First-principles data

| Crystal | Symmetry | System | Method | Remark | Result |
|---|---|---|---|---|---|
| corundum (aluminum oxide) | - | C_Al-Hᵢ pair, q = -1, S = 1/2, approximately C1 symmetry | r2SCAN on HSE06 geometries | this charge is never the stable one | net spin on all the Al atoms 0.03 electrons; net spin on all the C atoms 0.71 electrons; net spin on all the H atoms 0.02 electrons; net spin on all the O atoms 0.25 electrons |
| rock salt-type GaN:Zn,Ti (4.17% Zn, 4.17% Ti, relative to all cations) | - | relaxed lattice parameters and positions (zero stress), one Ga₄₄Zn₂Ti₂N₄₈ SQS, no configurational averaging | HSE06 on r2SCAN+rVV10 geometries | this method missed its lab check | computed band gap (counting any defect levels) 1.97 eV |
| SiN:H (amorphous, H content 20 at.%, model Si₄₄N₆₂H₂₆) | - | reaction Si-H + H2 → Si-H + H2 of one molecule with one Si-H bond, at one 1.48 Å Si–H bond selected for a low transition-state energy, attacked Si coordinated by 1 H and 3 N, leaving H by 1 Si | r2SCAN+rVV10 | this method missed its lab check on reaction energies; the glass is a bond-switching model; an exchange, so it measures only a rearrangement of the glass | free energy of reaction (each gas at 1 bar, with the by-product removed to the gas, 25 °C) 0.00 eV; free energy of reaction (each gas at 1 bar, with the by-product removed to the gas, 400 °C) 0.00 eV; free energy of reaction (each gas at 1 bar, with the by-product removed to the gas, 900 °C) 0.00 eV |
| MoP (112̄2) twin boundary (WC type) | - | - | r2SCAN meta-GGA | - | shortest Mo-Mo distance 3.01 Å; shortest Mo-P distance 2.37 Å; shortest P-P distance 2.60 Å |
| low-density amorphous structure of InGaZnO₄ at 5.24 grams per cubic centimetre | - | Ga atom (bonded to 4 O at 1.81 to 1.89 Å), defect-free, melt-quenched sample 6 | r2SCAN with semicore states | such values missed their lab check; a learned potential made the glass | quadrupole coupling C_Q of ⁷¹Ga 14.4 MHz |
| substitutional Sn impurity at a lattice site 3.7 Å beneath the (100) surface of Rh | - | - | RPBE on rescaled rev-vdW-DF2 geometries | the same calculation in rev-vdW-DF2 missed its lab check on pure metals | substitution energy (Sn taken from solid α-Sn, Rh returned to solid Rh) -0.45 eV |
| surface-hydroxylated m-HfO₂(1̄11) (2.3 OH_t and 2.3 OH_br per nm²) | - | surface O atom (bonded to 3 Hf, and to Si of the adsorbate; 1.1 Å below the adsorbate-free surface's top heavy atom) beside the adsorbed product of the step O-H* + Si2Cl6 → O-Si(SiCl3)Cl2* + HCl (SiCl3 = trichlorosilyl), adsorption density 0.76 nm⁻² | r2SCAN on r2SCAN+rVV10 geometries | the product may have lower forms | Bader charge of O (ground state) -1.50 e; Bader charge of O (with the core hole, counting its charge) -0.91 e |
| surface reaction MoF₆_ad → MoF₅_ad + F_ad on Si-terminated MoSi₂(112) (tetragonal phase) in the presence of 7.3 coadsorbed H per nm² | - | slab cell with a surface area of 1.24 nm² | r2SCAN+rVV10//rev-vdW-DF2 | the same calculation in rev-vdW-DF2 missed its lab check on clean surfaces' barriers; the surface itself rearranges; the layer rearranges into a higher form than its reference, and a lower one may exist; the saddle is mainly another motion than the bond's breaking | energy of the transition state relative to the gas-phase reactant -2.32 eV |
| Ru substituting for Ni at the Σ3 (112)[11̄0] symmetric tilt grain boundary in NiAl with the CsCl structure | - | optimal segregation site, A = 0.80 nm² per solute atom | r2SCAN meta-GGA | - | shortest Ru-Al distance from the solute 2.50 Å; shortest Ru-Ni distance from the solute 2.89 Å; Bader charge of the Ru solute -3.34 e; Voronoi volume of the Ru solute 12.6 Å³ |
| B4 zinc oxide | - | Ga_Zn-Sn_Zn pair, charge +1, atom: Ga with 4 O at 1.84 to 1.87 Å, part of the defect | r2SCAN meta-GGA | - | Bader charge of Ga (ground state) 1.85 e |
| α-gallium(III) oxide | R3̄c | vacancy on the Ga sublattice, defects of charge -3 at 1×10²⁰ cm⁻³, 300 K, single-mode relaxation time approximation, no scattering by free electrons or holes | HSE06 (partly with r2SCAN force constants) + T-matrix and Boltzmann transport | the same calculation in r2SCAN missed its lab check on dopants that give free carriers; the defect's scattering is probably a little low; the change in the bonds probably reaches beyond the atoms calculated; a lower structure may have been missed; this charge state may not be the stable one | phonon frequency (below which 50% of the heat is carried) 2.3 THz; phonon mean free path (below which 50% of the heat is carried) 55 nm |
| ferroelectric orthorhombic (Pca2_1) Hf₀.₅Zr₀.₅O₂ with 1.56% uncompensated oxygen vacancies (per O site) | - | Hf₁₆Zr₁₆O₆₃ SQS (one configuration), (001) film, in-plane strain +2% biaxial, single domain, long axis labelled 1, polarization axis labelled 3 with its sense taken from the fluorite parent | DFT-LDA | not checked against measurements | piezoelectric constant d33,f of a clamped film (along its normal) -7.23 pm/V |
| ZrO₂, polar orthorhombic phase (Pca21) | - | (001)-oriented film, -3% biaxial strain | r2SCAN+rVV10 | - | mean Born effective charge of Zr 5.39 e; mean Born effective charge of O -2.69 e |
| Ti₂Rh | I4/mmm | - | r2SCAN + Boltzmann transport with electron-phonon scattering | this method missed its lab check on Hall coefficients for a constant mean free path | ordinary weak-field Hall coefficient at 295 K (negative if electron-like) (field along a) -0.698 ×10⁻¹⁰ m³/C; ordinary weak-field Hall coefficient at 295 K (negative if electron-like) (field along c) 4.76 ×10⁻¹⁰ m³/C; ordinary weak-field Hall coefficient at 295 K (negative if electron-like) (averaged over directions) 1.12 ×10⁻¹⁰ m³/C; phonon-limited Hall mobility at 295 K (from the means over directions) 12 cm²/(V s) |
| wurtzite-type Al₀.₆₇Sc₀.₃₃N substituted with magnesium on 6.25% of the cation sites and compensating nitrogen vacancies on 2.08% of the nitrogen sites | - | relaxed lattice parameters and positions (zero stress), one Al₂₉Sc₁₆Mg₃N₄₇ SQS, no configurational averaging | r2SCAN+rVV10 | this method missed its lab check | optical permittivity perpendicular to c 5.06; optical permittivity along c 5.35 |
| borophosphosilicate glass with three B and two P to 14 Si (modelled as Si28B6P4O75) | - | reaction B-O + HCl → B-Cl + H-O of one molecule with one B-O bond, at one 1.35 Å bond picked as typical, with the attacked B bonded to 3 O, and the leaving O to 1 B and 1 Si at an angle of 142° to the bond | transition-state theory on r2SCAN+rVV10 | not checked against measurements; the glass is a bond-switching model; the highest of 2 saddles; no tunnelling or back reaction | log10 of the prefactor in s⁻¹ (including the zero-point term, 900 °C) 11.8 |